{"compound": "WRu4Ga3 intermetallic", "space_group": "#166", "method": "DFT-r2SCAN", "bulk elastic modulus [GPa]": 252}
{"compound": "LaNiRhGa intermetallic", "space_group": "#160", "method": "DFT-r2SCAN", "bulk elastic modulus [GPa]": 86}
{"compound": "Bi6SnTe10", "space_group": "R-3m", "method": "r²SCAN+rVV10", "bulk elastic modulus [GPa]": 31}
{"compound": "ZnMnAs2O7", "space_group": "#14", "method": "r²SCAN+U", "bulk elastic modulus [GPa]": 118}
{"compound": "Y3ScCu4 intermetallic", "space_group": "#123", "method": "DFT-r2SCAN", "bulk elastic modulus [GPa]": 79}
{"compound": "Nb6NiRh intermetallic", "space_group": "#200", "method": "DFT-r2SCAN", "bulk elastic modulus [GPa]": 203}
{"compound": "barium molybdenum fluoride (BaMo2F8)", "space_group": "#71", "method": "r²SCAN+U", "bulk elastic modulus [GPa]": 59}
{"compound": "palladium tantalum fluoride (PdTaF6)", "space_group": "#12", "method": "r²SCAN+rVV10", "bulk elastic modulus [GPa]": 28}
{"compound": "Ti4VRu3 intermetallic", "space_group": "#47", "method": "DFT-r2SCAN", "bulk elastic modulus [GPa]": 196}
{"compound": "zinc iron tantalum oxide (Zn2FeTa2O8)", "space_group": "#15", "method": "r²SCAN+U", "bulk elastic modulus [GPa]": 146}
{"compound": "PtAuAl2 intermetallic", "space_group": "#99", "method": "DFT-r2SCAN", "bulk elastic modulus [GPa]": 148}
{"compound": "scandium magnesium antimonide (Sc6Mg5Sb)", "space_group": "#65", "method": "DFT-r2SCAN", "bulk elastic modulus [GPa]": 56}
{"compound": "Cr2RuPt9 intermetallic", "space_group": "#123", "method": "DFT-r2SCAN", "bulk elastic modulus [GPa]": 234}
{"compound": "Zr5Cu3 intermetallic", "space_group": "#123", "method": "DFT-r2SCAN", "bulk elastic modulus [GPa]": 116}
{"compound": "Mg2ZrIn intermetallic", "space_group": "#123", "method": "DFT-r2SCAN", "bulk elastic modulus [GPa]": 71}
{"compound": "thallium silver tin fluoride (TlAgSnF6)", "space_group": "#149", "method": "DFT-r2SCAN", "bulk elastic modulus [GPa]": 24}